Computed values

MnV2 in I4/mmm, -1.5% (110) biaxial strain by HISS → lowest optical phonon at the zone centre (negative if imaginary) 266.0 cm⁻¹